{"formula": "solid Ni(C8H16N3S2)2 (C8H16N3S2 has SMILES CCN(CC)C([S-])=NC(=S)N(C)C)", "case": "molecular crystal, space group P21/c, Z = 2 in the primitive cell", "xc": "rev-vdW-DF2", "lowest non-acoustic phonon frequency at the Gamma point [cm^-1]": 21}